DFT results

Q: What does r²SCAN+rVV10 give for Rb3U3ZrS8 [R-3m]?
A: The nearest-neighbour Zr–S distance is 2.63 Å, the nearest-neighbour U–S distance is 2.79 Å and the nearest-neighbour Rb–S distance is 3.28 Å.

Task: estimate the r²SCAN+rVV10 result for monoclinic thallium carbonate [C2/m].
Answer: Bader partial charge averaged over Tl sites 0.76 e, Bader partial charge averaged over C sites 2.31 e and Bader partial charge averaged over O sites -1.28 e